Calculated properties

formula & system & theory & remark & result \\
\hline
Si–Ge bond cleavage in Si(GeH$_3$)(OH)$_2$-GeH$_3$ (SiGe cluster model) by HF$_2$⁻ and NH$_4$⁺ in aqueous solution & 3 further explicit waters, etchant at 1 mol/L, its parts already together, associative path & ωB97M-V/C-PCM//B3LYP-D4 & this method missed its lab check; ωB97M-V's barriers for Ge and SiGe are far above those from measured etch rates & ΔG‡ at 25 °C (maximum rise in G from the reactants or any prior minimum) 48.7 kJ mol⁻¹; log10(k$_{Eyring}$/s⁻¹) per bond at 25 °C with 1 mol/L pre-associated etchant 4.3 \\
Si–Ge bond scission in aqueous SiH$_2$(GeH$_3$)-GeH$_3$, a molecular model of SiGe, by H2O with the aid of HF & 3 further explicit waters, etchant at 1 mol/L, direct path with no adduct & PBE0-D3(BJ)/SMD//B3LYP-D4 & this method missed its lab check; ωB97M-V's barriers for Ge and SiGe are far above those from measured etch rates & ΔG‡ at 25 °C (maximum rise in G from the reactants or any prior minimum) 122.5 kJ mol⁻¹; log₁₀(k$_{TST}$/s⁻¹) per bond (25 °C, [etchant] = 1 M) -8.7 \\
hydrolysis of the Si–O bond in SiH(OSiH$_3$)$_2$–OSiH$_3$ (hydrogen silsesquioxane cluster model) in water & 3 further explicit waters, in pure water, associative path & r²SCAN-D4/SMD//B3LYP-D4 & this method missed its lab check & ΔG‡ at 25 °C (maximum rise in G from the reactants or any prior minimum) 72.0 kJ mol⁻¹; log10 of the per-bond transition state theory rate in s⁻¹ at 25 °C in pure H2O 0.2 \\
aqueous cleavage of the Ge-S bond of Ge(OH)3-SGeH3 (a cluster model of sulfur-passivated germanium) by H2O2 (keeping its O-O bond) & 3 further explicit waters, etchant at 1 mol/L, associative path & ωB97M-V/SMD//B3LYP-D4 & this method missed its lab check & ΔG‡ at 25 °C (maximum rise in G from the reactants or any prior minimum) 105.2 kJ mol⁻¹; log₁₀(k$_{TST}$/s⁻¹) per bond (25 °C, [etchant] = 1 M) -5.6; common logarithm of the per-bond second-order rate constant k$_2$ in L mol⁻¹ s⁻¹ (Eyring theory, 25 °C, infinite dilution) -5.6 \\
cleavage of the Ge–O bond by HF in water for the GeCl$_2$(OH)-OGeH$_3$ cluster model of GeO$_2$ & 3 further explicit waters, etchant at 1 mol/L, associative path & LC-ωPBE-D3(BJ)/SMD//B3LYP-D4 & this method missed its lab check; the vibrations don't confirm a saddle & ΔG‡ at 25 °C (maximum rise in G from the reactants or any prior minimum) 42.5 kJ mol⁻¹; log₁₀(k$_{TST}$/s⁻¹) per bond (25 °C, [etchant] = 1 M) 5.3 \\
acid hydrolysis of the Si–O bond in the SiO$_2$ cluster model Si(OH)$_2$F-OSiH$_3$ by aqueous H$_3$O⁺ & 4 further explicit waters, etchant at 1 mol/L, associative path & LC-ωPBE-D3(BJ)/SMD//B3LYP-D4 & this method missed its lab check; probably too high, as the hydronium must stay beside the bond & ΔG‡ at 25 °C (maximum rise in G from the reactants or any prior minimum) 70.6 kJ mol⁻¹; log₁₀(k$_{TST}$/s⁻¹) per bond (25 °C, [etchant] = 1 M) 0.4 \\
HF-assisted hydrolysis of the Si-Cl bond of SiH$_2$(SiH$_3$)-Cl (cluster model of halogen-etched Si) in water & 3 further explicit waters, etchant at 1 mol/L, associative path & ωB97M-V/SMD//B3LYP-D4 & this method missed its lab check; rough, as its top isn't a saddle & ΔG‡ at 25 °C (maximum rise in G from the reactants or any prior minimum) 33.5 kJ mol⁻¹; log₁₀(k$_{TST}$/s⁻¹) per bond (25 °C, [etchant] = 1 M) 6.9; common logarithm of the per-bond second-order rate constant k$_2$ in L mol⁻¹ s⁻¹ (Eyring theory, 25 °C, infinite dilution) 6.9 \\
the aqueous cleavage of the Ge-O bond of GeF3-OSiH3 (a cluster model of SiGe's oxide) by H3PO4 & 3 further explicit waters, etchant at 1 mol/L, associative path & r²SCAN-D4/SMD//B3LYP-D4 & this method missed its lab check & ΔG‡ at 25 °C (maximum rise in G from the reactants or any prior minimum) 52.9 kJ mol⁻¹; log₁₀(k$_{TST}$/s⁻¹) per bond (25 °C, [etchant] = 1 M) 3.5 \\
cleavage of the Si–O bond by H$_3$PO$_4$ in water for the Si(OSiH$_3$)(OH)$_2$-OSiH$_3$ cluster model of SiO$_2$ & 3 further explicit waters, etchant at 1 mol/L, an alternative to the lowest path found, associative path & LC-ωPBE-D3(BJ)/SMD//B3LYP-D4 & this method missed its lab check & ΔG‡ at 25 °C (maximum rise in G from the reactants or any prior minimum) 76.9 kJ mol⁻¹ \\
aqueous cleavage of the Si-Si bond of SiH(OH)-SiH2 in the ring SiH(OH)(SiH2)3 (a cluster model of amorphous silicon) by HF & 3 further explicit waters, etchant at 1 mol/L, associative path & ωB97M-V/SMD//B3LYP-D4 & this method missed its lab check & ΔG‡ at 25 °C (maximum rise in G from the reactants or any prior minimum) 54.6 kJ mol⁻¹; log₁₀(k$_{TST}$/s⁻¹) per bond (25 °C, [etchant] = 1 M) 3.2; common logarithm of the per-bond second-order rate constant k$_2$ in L mol⁻¹ s⁻¹ (Eyring theory, 25 °C, infinite dilution) 3.2 \\
aqueous oxidation of the Si-Si bond of Si(OH)-Si across the dimer of a nine-atom cage cut from Si(100) and capped with H (a cluster model of silicon) by HO2⁻ & 3 further explicit waters, etchant at 1 mol/L, multistep oxidation & PBE0-D3(BJ)/SMD//B3LYP-D4 & this method missed its lab check & ΔG‡ at 25 °C (maximum rise in G from the reactants or any prior minimum) 44.7 kJ mol⁻¹; log₁₀(k$_{TST}$/s⁻¹) per bond (25 °C, [etchant] = 1 M) 5.0 \\
aqueous cleavage of the Hf-N bond of Hf(NH2)3-NHHf(NH2)3 (a cluster model of a nitrogen-rich nitride of Hf) by HF2⁻ & 3 further explicit waters, etchant at 1 mol/L, an alternative to the lowest path found, a path on which the metal first binds the new group & LC-ωPBE-D3(BJ)/SMD//B3LYP-D4 & this method missed its lab check; the metal has fewer neighbors than in many solids, so may react far more easily than its film; the metal may hold too few waters; ωB97M-V's barriers on metals are below measured ones; forms with a further bridge, which can be much lower, were left out & ΔG‡ at 25 °C (maximum rise in G from the reactants or any prior minimum) 47.6 kJ mol⁻¹ \\